DFT results

| formula | space group | system | functional | remark | calculated widest gap near the Fermi level [eV] |
|---|---|---|---|---|---|
| HfZr₂S₄Se₂ | P-3m1, #164 | neutral Se vacancy, 63-atom simulation cell | r²SCAN+D3(BJ) | doubtful | 0.812 |